Task: estimate the r2SCAN result for cubic CdSrCrSnO₆ [F4̄3m] (remark: doubtful: the average over energy may be far from the value at the Fermi level itself, and can even change the other way).
Answer: DOS near EF (about ±0.2 eV) 0.362 states/eV per atom

Q: What does r2SCAN give for orthorhombic magnesium vanadium oxide MgVO₃ [Cmcm] (-3% (010) biaxial strain)?
A: The reflectance R at λ = 589 nm is 15.29 %, the n at 589 nm is 2.274, the k (589 nm) is 0.135 and the n at 193 nm is 1.924.

Task: estimate the PBEsol result for orthorhombic intermetallic CoPt [Pmma] (at 20 GPa).
Answer: length of lattice vector a 4.162 Å, cell parameter along the b axis 2.619 Å, c 4.445 Å, calculated density 17.41 g/cm³, mean nearest-neighbour distance 2.523 Å and mean Pt-site bond distance (CN = 12) 2.585 Å
Experimentally, CoPt (P4/mmm) at ambient pressure has a density of 15.5 g/cm³ (equiatomic permanent-magnet alloy).

Task: estimate the PBEsol result for orthorhombic Hg₈SeTe₇ [Pmm2].
Answer: mean atomic volume 33.8 A^3/atom